Simulation summary

We ran DFT-r2SCAN on La2S2ScTe2 (100) in I4/mmm, tetragonal (d_slab = 7.2 Å) and found that its work function is 3.1 eV.

When a (110) slab of titanium molybdenum silicide Ti3MoSi4 in Cmc2_1, orthorhombic (d_slab = 11.7 Å) is calculated with WC, the work function is 4.5 eV.

We ran DFT-PBEsol on intermetallic Co4CuGa5 (110) in P4/mmm, tetragonal (d_slab = 8.0 Å) and found that its work function is 4.9 eV.

We ran r2SCAN+SOC on the (100) surface of YIrZn in Cmcm (8.3 Å film) and found that its work function is 3.4 eV.